r2SCAN+rVV10 predicts that a surface Hf atom (bonded to 6 O; 0.8 Å below the adsorbate-free surface's top heavy atom) beside intact adsorbed Si2H6 on bare monoclinic HfO2(001) (coverage 0.95 per nm²) (remark: the surface is metastable, as it has a lower form; at best metastable, as a reacted form is lower; a bond of the surface opens) has a shortest Hf–O bond length of 2.04 angstrom and a largest bond length d(Hf–O) of 2.22 angstrom. DD-PBE0 on HSE06 geometries gives a substitutional Cd impurity at the Si site in α-quartz silicon dioxide (+2 charge state, S = 2, near-C2 symmetry) (remark: a lower, rearranged state exists; the ground state is unsure) a total spin population on the Cd atoms of 0.00 electrons, a total spin population on the O atoms of 4.05 electrons and a total spin population on the Si atoms of -0.05 electrons.